First-principles data

orthorhombic TaNbO$_{4}$ (Pmmm) (under uniaxial strain of +2.4% in the [010] direction) was studied in LAK, where its density of states N(E) averaged over approximately E$_{F}$ ± 0.4 eV equals 0.332 states/eV per atom.

rhombohedral Na$_{2}$Mn$_{3}$VO$_{8}$ (R$\bar{3}$m) was studied in PBEsol, where its density of states N(E) averaged over approximately E$_{F}$ ± 0.4 eV equals 0.505 states/eV per atom, its spin polarization P close to the Fermi level equals 3.02 % and its maximum atom-resolved spin moment equals 2.714 Bohr magnetons.

monoclinic HfW$_{2}$N$_{3}$ (P2/m) was studied in PBEsol, where its density of states N(E) averaged over approximately E$_{F}$ ± 0.4 eV equals 0.512 states/eV per atom.

trigonal Hf$_{2}$WMo$_{3}$N$_{6}$ (P3m1) (ε$_{biax}$ = -1.5% in the (0001) plane) was studied in optB88-vdW, where its density of states N(E) averaged over approximately E$_{F}$ ± 0.4 eV equals 0.347 states/eV per atom.

monoclinic MoVSn$_{2}$Se$_{8}$ (Pm) (ε$_{biax}$ = -0.8% in the (001) plane) was studied in LDA, where its density of states N(E) averaged over approximately E$_{F}$ ± 0.4 eV equals 0.407 states/eV per atom.

Within r2SCAN, orthorhombic PbSnCl$_{6}$ (Pmma) (remark: doubtful) is found to have a density of states N(E) averaged over approximately E$_{F}$ ± 0.4 eV of 0.585 states/eV per atom.

Within PBE, orthorhombic Co$_{2}$Ge (Pnma) (ε$_{biax}$ = +1% in the (010) plane) is found to have a density of states N(E) averaged over approximately E$_{F}$ ± 0.4 eV of 1.035 states/eV per atom, a spin polarization P close to the Fermi level of -21.03 % and a maximum atom-resolved spin moment of 0.608 Bohr magnetons.

hexagonal TaMo$_{3}$S$_{8}$ (P$\bar{6}$m2) (ε$_{biax}$ = -1.5% in the (0001) plane) was studied in revTPSS, where its density of states N(E) averaged over approximately E$_{F}$ ± 0.4 eV equals 0.170 states/eV per atom.

Within LAK, monoclinic RuCo$_{2}$NiSi$_{8}$ (C2/m) is found to have a density of states N(E) averaged over approximately E$_{F}$ ± 0.4 eV of 0.328 states/eV per atom.

GeSi7C7Sn (P3m1) (+1% uniaxial strain along [0001]) was studied in GFN1-xTB (tight binding), where its density of states N(E) averaged over approximately E$_{F}$ ± 0.4 eV equals 0.061 states/eV per atom, its energy difference ΔE with respect to the unstrained lattice equals 1.270 meV atom⁻¹ and its tension-positive uniaxial stress equals 3.178 GPa.

Within r2SCAN, monoclinic La$_{2}$Ru$_{3}$Fe$_{3}$Si$_{4}$ (P2/m) (uniaxial [010] strain of -1.5%, laterally clamped) is found to have a density of states N(E) averaged over approximately E$_{F}$ ± 0.4 eV of 0.565 states/eV per atom, a spin polarization P close to the Fermi level of -37.17 % and a maximum atom-resolved spin moment of 1.966 Bohr magnetons.

orthorhombic TaNb$_{2}$N$_{3}$ (Pmn2$_{1}$) ((001) in-plane biaxial strain of +1.6%, no out-of-plane cell relaxation) was studied in r2SCAN, where its density of states N(E) averaged over approximately E$_{F}$ ± 0.4 eV equals 0.075 states/eV per atom, its energy difference ΔE with respect to the unstrained lattice equals 14.39 meV atom⁻¹ and its average in-plane stress (tensile positive) equals 12.93 GPa.